First-principles data

Crystal; Case; Method; Remark; Half the slab's total excess 2D stress along the 5.01 Å lattice vector (tensile positive) [N/m]; Half the slab's total excess 2D stress perpendicular to the 5.01 Å lattice vector (tensile positive) [N/m]; per-face excess shear stress magnitude along the 5.01 Å cell vector [N/m]
freestanding (001)-oriented HfO2 thin film 6 cation layers thick, cut from the ferroelectric orthorhombic Pca2_1 phase; polar axis c, with 2 × (O added as a peroxide) on each face per 26 Å² cell, faces named by its polarization as cut; r2SCAN+rVV10; "not checked against measurements; the film left that phase as it relaxed, and what it became depends on the search"; -3.50; 2.92; 2.50